With HSE06, we obtain for Ba4YCu3O9 (space group Pm-3n) a calculated band gap of 0.00 eV.